* orthorhombic MgO₃Zn₂ (Imm2): PBEsol+D3 energy relative to the Cm order with 39% unlike pairs -2.314 meV/atom